low-density amorphous InGaZnO4 (4.75 g/cm³), O vacancy holding one H (charge 0; as H on metal; the missing O was bonded to 2 In, 1 Ga and 1 Zn; nearest metals In at 1.9 Å, In at 2.5 Å, Zn at 2.6 Å, Ga at 2.9 Å and Zn at 3.4 Å) by r²SCAN (remark: not checked against measurements; a learned potential made the glass; it may ionize in a larger cell; this form is never the stable one in HSE06) => standard deviation of the complete electron paramagnetic resonance line shape from hyperfine coupling to indium, gallium and hydrogen nuclei 107.8 mT, second-moment width √M_2 of the full In, Ga and H ESR hyperfine envelope omitting the nucleus with the largest share of M_2 37.3 mT, normalized participation ratio of the spin density (~170-atom cell) 0.035
amorphous mixed oxide of indium, gallium and zinc in the atomic proportions 1:3:6, O vacancy holding one H (charge 0; as H on metal; the missing O was bonded to 1 In, 2 Ga and 1 Zn; nearest metals Zn at 1.7 Å, Ga at 1.9 Å, Ga at 2.3 Å, In at 2.7 Å and Ga at 3.2 Å) by HSE06 on r2SCAN geometries (remark: not checked against measurements; a learned potential made the glass; it may ionize in a larger cell; this form is never the stable one in HSE06) => standard deviation of the complete electron paramagnetic resonance line shape from hyperfine coupling to indium, gallium and hydrogen nuclei 99.9 mT, second-moment width √M_2 of the full In, Ga and H ESR hyperfine envelope omitting the nucleus with the largest share of M_2 37.0 mT, normalized participation ratio of the spin density (~150-atom cell) 0.042